With PET-MAD-S 1.6 (machine-learned potential), we obtain for BaZnOTe (space group P3m1) a bulk modulus B_0 of 48 GPa.

With HSE06, we obtain for Ta3Nb5Pt2 (space group Amm2) (+2.4% [010]/[100] shear strain) a calculated E_g of 0.00 eV.

With PBEsol, we obtain for Ba2CaSrTaNbO9 (space group P3m1) (remark: doubtful) an electron effective mass of 0.75 m0.

With PET-OMat-S+D3(BJ) (machine-learned potential), we obtain for OsAsSb (space group Pmn21) a frequency of the lowest Γ-point optical mode (negative values denote imaginary frequencies) of 101.9 cm^-1, a direction-averaged lattice contribution to the thermal conductivity at 300 K of 25.64 W m⁻¹ K⁻¹ and an orientation-averaged phonon thermal conductivity at 300 K for isotopically pure material of 26.13 W m⁻¹ K⁻¹.